## single gas-phase pair of neutral K and Re atoms, lowest-energy spin-unrestricted solution found
scalar-relativistic Hartree-Fock results
remark: unlike r2SCAN's
net number of unpaired spins (2.8 Å apart): 6

## single gas-phase pair of neutral Te and La atoms, lowest-energy spin-unrestricted solution found
scalar-relativistic ωB97M-V results
remark: unlike r2SCAN's
net number of unpaired spins (1.1 Å apart): 1
net number of unpaired spins (1.3 Å apart): 1
net number of unpaired spins (1.8 Å apart): 1